DFT results

| compound | system | method | remark | result |
|---|---|---|---|---|
| a-InGaZnO (In:Ga:Zn = 5:1:6) | O atom (bonded to 1 In and 3 Zn; 2.86 Å from the defect) at interstitial H (charge -1; as a hydroxyl; nearest metals Zn at 2.3 Å, Zn at 2.4 Å, Zn at 2.5 Å, In at 2.5 Å and Zn at 2.8 Å) | r2SCAN | not checked against measurements; a learned potential made the glass; it may ionize in a larger cell; metals trap two of the electrons, and in HSE06 such forms are almost never as stable as charge +1; without the cell's charged background, about 0.2 eV higher per unit of positive charge; with the core hole its sign may differ | O 1s binding energy shift in the initial-state approximation, relative to the O mean in the pristine film -0.17 eV; initial-state O 1s core-level shift (CLS) from the same atom's binding energy in the pristine structure -0.29 eV |
| OH-saturated 4H-SiC(0001), each outermost Si carrying one OH | ordered monolayer of the aminosilane C15H35NSi (O-H* + R-SiMe2(NMe2) → O-SiMe2R* + HNMe2, R = undecyl) | rev-vdW-DF2 | not checked against measurements; on the hexagonally stacked one of this polytype's two terraces; a small difference, which magnifies errors | incremental reaction energy per added molecule (2.04 → 2.44 nm⁻², negative if exothermic) 0.1 eV |
| SiO2 on Si(001) under 1.5% biaxial compression | Si atom (bonded to 1 O at 1.62 Å and 3 Si at 2.31 to 2.32 Å; bonded to the added O; 8.7 Å into the Si from the other interface) at interstitial O (charge 0; 8.1 Å into the Si from the interface) in a stack | PBEsol ΔSCF on HSE06 geometries | atoms' shifts narrowly missed their lab check; one small model of the interface; the frozen core made Si's shifts 12% too large in test molecules | ΔE<sub>B</sub>(Si 2p) relative to the same atom in the defect-free system 0.49 eV; contribution of initial-state effects to the silicon 2p XPS shift compared with the same atom without the defect 0.21 eV; final-state component of the Si 2p CLS vs. the same atom in the defect-free cell 0.28 eV |
| hexagonal gallium nitride | iridium interstitial, charge +2, spin 1/2, about Cs symmetry | r2SCAN on HSE06 geometries | this charge is never the stable one | integrated spin density summed over all Ga sites 0.03 electrons; integrated spin density summed over all Ir sites 0.49 electrons; integrated spin density summed over all N sites 0.48 electrons |